Computed values

orthorhombic IrAsTe(100) (space group No. 31), 17.7 Å slab
functional: DFT (LDA)
remark: doubtful: it includes the strain energy of another functional's geometry
E_surf: 1.6 J/m2

hexagonal Mg3La3IrPd2(10-10) (space group No. 189), 19.4 Å slab
functional: vdW-DF-C09
remark: doubtful: it includes the strain energy of another functional's geometry
E_surf: 1.3 J/m2

tetragonal CaRhNiSi2(100) (space group No. 119), 4.0 Å slab
functional: MS-B86bl
remark: doubtful: it includes the strain energy of another functional's geometry
E_surf: 1.5 J/m2

hexagonal CsSnBi(10-10) (space group No. 186), 4.0 Å slab
functional: PBEsol+D3(BJ)
remark: doubtful: it includes the strain energy of another functional's geometry
E_surf: 0.5 J/m2

foordite tin niobate(001), 8.3 Å slab
functional: DFT-HSE06
E_surf: 0.6 J/m2

CaZr4Zn5 (space group P4/mmm), (110) surface, 9.5 Å film
functional: DFT-HSE06
remark: doubtful: it includes the strain energy of another functional's geometry
E_surf: 1.5 J/m2

Ag2Cu3Al (space group P2/m), (110) surface, 9.4 Å film
functional: r2SCAN+SOC
remark: doubtful: it includes the strain energy of another functional's geometry
E_surf: 1.2 J/m2

orthorhombic Mg4La2PtAg(110) (space group No. 38), 9.7 Å slab
functional: DFT-r2SCAN
E_surf: 1.2 J/m2

orthorhombic inverse perovskite Sr3SiO(001), 10.6 Å slab
functional: DFT-HSE06
E_surf: 0.6 J/m2

tetragonal LiPdH(110) (space group No. 123), 15.6 Å slab
functional: PET-MAD-S 1.6 (machine-learned potential)
E_surf: 0.9 J/m2

TiCoAl (space group Cmcm), (001) surface, 10.0 Å film
functional: HSE12s
remark: doubtful: it includes the strain energy of another functional's geometry
E_surf: 2.4 J/m2

Nb3Mo2Ru (space group Cmmm), (010) surface, 20.2 Å film
functional: DFT-HSE06
remark: doubtful: it includes the strain energy of another functional's geometry
E_surf: 2.8 J/m2

orthorhombic potassium aurate(100) (space group No. 63), 10.8 Å slab
functional: DFT-HSE06
E_surf: 0.2 J/m2

cubic Fr2NiCl6(110) (space group No. 225), 3.6 Å slab
functional: DFT-r2SCAN
E_surf: 0.1 J/m2

tetragonal Sc3TiIr4(110) (space group No. 123), 4.4 Å slab
functional: HISS
remark: doubtful: it includes the strain energy of another functional's geometry
E_surf: 2.1 J/m2

MgLaGa2Al (space group I-4m2), (100) surface, 8.6 Å film
functional: DFT (LDA)
remark: doubtful: it includes the strain energy of another functional's geometry
E_surf: 1.2 J/m2

orthorhombic Ti6WAl5(010) (space group No. 65), 6.2 Å slab
functional: vdW-DF2
remark: doubtful: it includes the strain energy of another functional's geometry
E_surf: 1.5 J/m2

tetragonal CaAu2In2(100) (space group No. 139), 6.5 Å slab
functional: DFT-r2SCAN
E_surf: 0.7 J/m2

monoclinic germanium dioxide(010) (space group No. 9), 13.4 Å slab
functional: MACE-MPA-0+D3(BJ) (machine-learned potential)
remark: doubtful: the cells may differ in a second way, such as a distortion that only some of them made, so their differences needn't come from the stated change
E_surf: 1.0 J/m2

KLiHgF6 (space group P312), (11-20) surface, 8.1 Å film
functional: DFT-r2SCAN
E_surf: 0.2 J/m2

orthorhombic Ba2SrS3(001) (space group No. 71), 13.2 Å slab
functional: vdW-DF3-opt2
remark: doubtful: it includes the strain energy of another functional's geometry
E_surf: 0.8 J/m2

hexagonal Hf2As(10-10) (space group No. 189), 6.2 Å slab
functional: HSE12
remark: doubtful: it includes the strain energy of another functional's geometry
E_surf: 1.6 J/m2

RhAu3Cu4 (space group C2/m), (100) surface, 6.0 Å film
functional: DFT-HSE06
remark: doubtful: it includes the strain energy of another functional's geometry
E_surf: 1.4 J/m2

tetragonal BaSr3Sb2O(100) (space group No. 107), 5.0 Å slab
functional: SevenNet-l3i5 (machine-learned potential)
E_surf: 0.4 J/m2

Zr2VCN2 (space group Imm2), (010) surface, 6.7 Å film
functional: DFT-PBEsol
E_surf: 1.4 J/m2

hexagonal TaNb3C2N2(11-20) (space group No. 187), 4.5 Å slab
functional: PET-OMat-S (machine-learned potential)
E_surf: 2.6 J/m2

trigonal La3ZnIn2(10-10) (space group No. 164), 14.1 Å slab
functional: r2SCAN+D3(BJ)+SOC
remark: doubtful: it includes the strain energy of another functional's geometry
E_surf: 1.0 J/m2

rhombohedral Ba2Pt6GeAs(11-20) (space group No. 166), 10.0 Å slab
functional: HISS
remark: doubtful: it includes the strain energy of another functional's geometry
E_surf: 0.9 J/m2

TiW8 (space group I4/mmm), (110) surface, 13.4 Å film
functional: DFT-PBEsol
E_surf: 3.5 J/m2

Zr3PtPd2Zn3 (space group P-62m), (10-10) surface, 18.5 Å film
functional: DFT-r2SCAN
E_surf: 1.9 J/m2

orthorhombic LaYNi2Ge4(110) (space group No. 38), 4.4 Å slab
functional: MS-B86bl
remark: doubtful: it includes the strain energy of another functional's geometry
E_surf: 1.3 J/m2

tetragonal HfZrAg(100) (space group No. 129), 4.6 Å slab
functional: MACE-MPA-0 (machine-learned potential)
E_surf: 1.5 J/m2